Compound & Space group & System & Theory & Remark & Result \\
\hline
cubic Y2O3 & - & Al incorporated on the Y sublattice paired with Hf incorporated on the Y sublattice, charge -1, C1 symmetry, local vibrational mode: the 2nd highest of 2 found about its light atoms, mainly a stretch of O-Al & r2SCAN meta-GGA & its lab check passed, but had no case like this & isotope shift of the harmonic wavenumber (¹⁸O in place of ¹⁶O at an O 1.78 Å from the defect's Al) -22.8 cm-1 \\
β-Si3N4 & - & Al incorporated on the Si sublattice paired with a vacancy on the N sublattice, charge -1, Cs symmetry, local vibrational mode: the 2nd highest of 2, mostly of atoms other than the defect's Al, in a phonon gap & r2SCAN meta-GGA & its lab check passed, but had no case like this & isotope shift of the harmonic wavenumber (¹⁵N in place of ¹⁴N at an N 1.88 Å from the defect's Al) -14.4 cm-1 \\
diamond cubic Si & Fd-3m & B on Si's site next to interstitial Co, charge 0, C3v symmetry, local vibrational mode: the highest of 2, mainly a stretch of Si-B & r2SCAN meta-GGA & - & isotope shift of the harmonic wavenumber (¹⁰B in place of ¹¹B at the defect's B) 27.6 cm-1; isotope shift of the harmonic wavenumber (³⁰Si in place of ²⁸Si at a Si 2.09 Å from the defect's B) -2.0 cm-1 \\
rhombohedral LaAlO3 & R-3c & interstitial H next to interstitial H, charge 0, Ci symmetry, local vibrational mode: the 2nd highest of 5, a hindered rotation of H2, far from harmonic & r2SCAN meta-GGA & - & isotope shift of the harmonic wavenumber (D in place of H at both of the defect's H) -522.6 cm-1; harmonic H/D wavenumber ratio (D in place of H at both of the defect's H) 1.413 \\
wurtzite GaN & P63mc & B on Ga's site next to O on N's site, charge +1, Cs symmetry, local vibrational mode: the highest of 10 & r2SCAN meta-GGA & - & isotope shift of the harmonic wavenumber (¹⁰B in place of ¹¹B at the defect's B) 31.1 cm-1 \\
ZnO & - & N incorporated on the O sublattice paired with a vacancy on the Zn sublattice, charge +1, C1 symmetry, local vibrational mode: the 3rd highest of 3, in a phonon gap & r2SCAN meta-GGA & its lab check passed, but had no case like this; the defect's name may not fit its relaxed structure & isotope shift of the harmonic wavenumber (¹⁵N in place of ¹⁴N at the defect's N) -7.7 cm-1; isotope shift of the harmonic wavenumber (¹⁸O in place of ¹⁶O at a nearby O) -1.9 cm-1 \\
zinc blende SiGe & F-43m & B incorporated on the Ge sublattice paired with the O interstitial, an ordered alloy, charge -1, Cs symmetry, local vibrational mode: the highest of 11, shared by the defect's B and O & r2SCAN meta-GGA & - & isotope shift of the harmonic wavenumber (¹⁸O in place of ¹⁶O at the defect's O) -47.2 cm-1; isotope shift of the harmonic wavenumber (¹⁰B in place of ¹¹B at the defect's B) 12.6 cm-1; isotope shift of the harmonic wavenumber (³⁰Si in place of ²⁸Si at a Si 1.59 Å from the defect's O) -3.3 cm-1 \\
BN & F-43m & interstitial H next to interstitial H, charge 0, C3v symmetry, local vibrational mode: the 2nd highest of 3, mainly a stretch of B-H & r2SCAN meta-GGA & - & isotope shift of the harmonic wavenumber (D in place of H at both of the defect's H) -875.9 cm-1; harmonic H/D wavenumber ratio (D in place of H at both of the defect's H) 1.366; isotope shift of the harmonic wavenumber (¹⁰B in place of ¹¹B at a B 1.09 Å from the defect's H) 10.4 cm-1 \\
GaAs & - & Zn incorporated on the Ga sublattice paired with the Li interstitial, charge 0, C2v symmetry, local vibrational mode: the highest of 3 & r2SCAN meta-GGA & - & isotope shift of the harmonic wavenumber (⁶Li in place of ⁷Li at the defect's Li) 28.6 cm-1 \\
zinc-blende AlAs & F-43m & vacancy of As next to interstitial H, charge -1, Cs symmetry, local vibrational mode: the 4th highest of 5, mostly of atoms other than the defect's H, in a phonon gap & r2SCAN meta-GGA & its lab check passed, but had no case like this & isotope shift of the harmonic wavenumber (D in place of the defect's H) -6.2 cm-1; harmonic H/D wavenumber ratio (D in place of the defect's H) 1.022 \\
2H-WS2 & - & Cl incorporated on the S sublattice paired with the H interstitial, 2H polytype, at the measured lattice, charge 0, Cs symmetry, local vibrational mode: the 4th highest of 6, mostly of atoms other than the defect's H, in a phonon gap & r2SCAN meta-GGA & its lab check passed, but had no case like this & isotope shift of the harmonic wavenumber (³⁷Cl in place of ³⁵Cl at a Cl 1.85 Å from the defect's H) -5.8 cm-1 \\
CuAu-I ordered InGaAs2 & P-4m2 & C incorporated on the As sublattice paired with C incorporated on the As sublattice, In and Ga in alternate (001) planes (the real alloy is mostly random), charge +2, C1 symmetry, local vibrational mode: the highest of 4 found about its light atoms, mainly a stretch of C-C & r2SCAN meta-GGA & - & isotope shift of the harmonic wavenumber (¹³C in place of ¹²C at both of the defect's C) -74.5 cm-1 \\
zinc-blende InP & F-43m & Mg on In's site next to Si on In's site, charge 0, Cs symmetry, local vibrational mode: the 12th highest of 12 found about its light atoms, in a phonon gap & r2SCAN meta-GGA & its lab check passed, but had no case like this; further local modes may be missing & isotope shift of the harmonic wavenumber (³⁰Si in place of ²⁸Si at the defect's Si) -0.6 cm-1; isotope shift of the harmonic wavenumber (²⁶Mg in place of ²⁴Mg at the defect's Mg) -2.3 cm-1 \\
ZnSe & - & Al incorporated on the Zn sublattice paired with the H interstitial, charge 0, C3v symmetry, local vibrational mode: the highest of 3, mainly a stretch of Al-H & r2SCAN meta-GGA & - & isotope shift of the harmonic wavenumber (D in place of the defect's H) -485.1 cm-1; harmonic H/D wavenumber ratio (D in place of the defect's H) 1.395 \\
wurtzite AlN & P63mc & B on Al's site next to a vacancy of N, charge +1, Cs symmetry, local vibrational mode: the 2nd highest of 2 & r2SCAN meta-GGA & may lie within the host's longitudinal optical band & isotope shift of the harmonic wavenumber (¹⁰B in place of ¹¹B at the defect's B) 27.6 cm-1 \\
2H-MoS2 & P63/mmc & C on S's site next to C on S's site, 2H polytype, at the measured lattice, charge -1, D3h symmetry, local vibrational mode: the 3rd highest of 5, shared by the defect's C and C, 2-fold degenerate & r2SCAN meta-GGA & - & isotope shift of the harmonic wavenumber (¹³C in place of ¹²C at both of the defect's C) -24.9 cm-1 \\